Simulation summary

reaction AlH3(N(CH3)3)* → AlH3* + N(CH3)3* on Ir(111) precovered with 2.5 Me-amd per nm², 1.61 nm² cell, Me-amd: N,N'-dimethylacetamidinate
functional: harmonic transition-state theory on rev-vdW-DF2
remark: this method missed its lab check on clean surfaces' barriers; the barrier may be too high, as the path starts above the reactants' lowest state; may be too fast, as any rise to the separated fragments isn't counted
log10 of the reactive sticking probability at 300 °C, assuming no blocking by the layer: 0.0

the reaction N2H4* → 2 NH2* on Rh(111) precovered with 9.9 CO per nm², 1.01 nm² cell
functional: harmonic transition-state theory on optB88-vdW//rev-vdW-DF2
remark: the same calculation in rev-vdW-DF2 missed its lab check on clean surfaces' barriers; any barrier to entering the layer is left out
log10 of the reactive sticking probability at 300 °C, assuming no blocking by the layer: 0.0

dissociation of Zn(C2H5)2* into Zn(C2H5)* and C2H5* on the Mo(110) surface precovered with C2H5 at 3.6 nm⁻², in-plane cell area 1.12 nm²
functional: harmonic transition-state theory on optB88-vdW//rev-vdW-DF2
remark: the same calculation in rev-vdW-DF2 missed its lab check on clean surfaces' barriers; the layer rearranges into a higher form than its reference, and a lower one may exist; may be too fast, as any rise to the separated fragments isn't counted
log10 of the reactive sticking probability at 300 °C, assuming no blocking by the layer: 0.0

the reaction HCHO* → HCO* + H* on Ru(0001) precovered with 1.3 dmpd per nm², 1.59 nm² cell, dmpd: 2,4-dimethylpentadienyl
functional: harmonic transition-state theory on r²SCAN+rVV10//rev-vdW-DF2
remark: the same calculation in rev-vdW-DF2 missed its lab check on clean surfaces' barriers; any barrier to entering the layer is left out
log10 of the reactive sticking probability at 300 °C, assuming no blocking by the layer: 0.0